Calculated properties

Compound & Symmetry & Method & Formation energy by the RPA [eV per atom] & Cohesive energy by the RPA [eV per atom] \\
\hline
BaBeO2 & No. 64 & the RPA on formation and cohesion (on r2SCAN's orbitals) & -2.98 & 5.45 \\